DFT results

| formula | symmetry | case | functional | isotropic ¹⁴N hyperfine coupling a [MHz] | axial ¹⁴N hyperfine coupling b (A∥ = a + 2b) [MHz] | quadrupole coupling eQVzz/h of ¹⁴N [MHz] | net spin on the atom (in its Voronoi cell) [electrons] |
|---|---|---|---|---|---|---|---|
| wurtzite aluminum nitride | #186 | chromium-for-aluminum substitution, charge +2, spin 1/2, about Cs symmetry, nucleus: N with 1 Cr at 1.79 Å and 3 Al at 1.97 to 2.03 Å, 1.79 Å from the atom with the most spin | PBEsol on HSE06 geometries | -3.38 | 1.72 | -0.64 | -0.007 |
| h-boron nitride | #194 | magnesium–vacancy complex (Mg_B–V_N), at the measured lattice, charge -1, spin 1/2, about Cs symmetry, nucleus: N with 3 B at 1.46 to 1.55 Å, 1.55 Å from the atom with the most spin, mean of 2 alike | PBEsol on HSE06 geometries | -1.79 | 1.21 | 1.00 | 0.021 |